First-principles data

| Crystal | System | Theory | Remark | Shortest bond length Si-H [Å] | Longest bond length Si-H [Å] | Shortest bond length Si-Si [Å] | Longest bond length Si-Si [Å] |
|---|---|---|---|---|---|---|---|
| Si₀.₅Ge₀.₅(100)(2×1) surface with one hydrogen atom bonded to each end of every dimer | surface Si atom (bonded to 2 H and 2 Si; 0.1 Å below the adsorbate-free surface's top heavy atom) beside intact adsorbed CH2, θ = 0.82 nm⁻² | r²SCAN+rVV10 | one random arrangement of the alloy; partly dissociated, with a bond stretched by over 18%; at best metastable, as a reacted form is lower; a bond of the surface opens | 1.49 | 1.58 | 2.34 | 2.36 |